Calculated properties

Calculations on W(110) on N-ended TaN(0001) (tungsten carbide structure) with r2SCAN+rVV10 yield a work of interfacial separation per unit area of 5.77 J/m², a W$_{ad}$ (capped at 2γ_metal) of 5.77 J/m², a Young–Dupré contact angle of 61.7 degrees and an interfacial separation of 1.52 Å. Calculations on Fm-3m LiF(100) on I4/mcm Ba3TiS5(001) with r2SCAN+rVV10 yield an interface separation energy of 0.308 J/m², a shortest film–substrate distance of 2.40 Å and an interfacial dipole energy of -0.476 eV. Calculations on the Li$_{2}$S(111) [Fm-3m]/Ac$_{2}$O$_{3}$(0001) [P-3m1] interface with r2SCAN+rVV10 yield an interface separation energy of 1.39 J/m², a shortest film–substrate distance of 1.86 Å and an interfacial dipole energy of -0.202 eV. With r2SCAN+rVV10, we obtain for the MgF$_{2}$(100) [P4$_{2}$/mnm]/GaN(100) [F-43m] interface, fit 2 an interface separation energy of 1.94 J/m², a shortest film–substrate distance of 1.93 Å and an interfacial dipole energy of -1.45 eV. With r2SCAN+rVV10, we obtain for the Cr$_{2}$AlC(0001) [P6$_{3}$/mmc]/AlGaN$_{2}$(100) [Pmc2$_{1}$] [wurtzite (11-20)] interface (remark: this method failed a lab check: work of separation) an interface separation energy of 3.17 J/m². With r2SCAN+rVV10, we obtain for P63/mmc MoSe2(0001) on F-43m BN(110) an interface separation energy of 0.341 J/m², a shortest film–substrate distance of 3.27 Å and an interfacial dipole energy of 0.00537 eV. Calculations on the WSi$_{2}$(001) [I4/mmm]/TiSi$_{2}$(010) [Cmcm] interface with r2SCAN+rVV10 yield an interface separation energy of 3.44 J/m², a shortest film–substrate distance of 2.36 Å and a contact potential difference of 0.838 eV. With r2SCAN+rVV10, we obtain for BaSnF6(01-12) on a cubic CdS(110) substrate an interface separation energy of 0.556 J/m², a shortest film–substrate distance of 2.16 Å and an interfacial dipole energy of 0.326 eV.